Computed values

DFT (r2SCAN) run on CuCo2S4 in No. 227, wavelength: 248, thickness: 10 finished: colour coordinate a* = -4, yellowness (b*) = 5, C*ab = 7, solar absorptivity of a planar surface = 57 %, visible light transmission (VLT) at 10 nm film thickness = 26 %, bandwidth of hyperbolic dispersion = 0.00 eV
DFT (PBEsol) run on ZnAl5O8 in No. 216, wavelength: 633, thickness: 10 finished: colour coordinate a* = 3, yellowness (b*) = -18, C*ab = 18, solar absorptivity of a planar surface = 65 %, visible light transmission (VLT) at 10 nm film thickness = 96 %, bandwidth of hyperbolic dispersion = 0.00 eV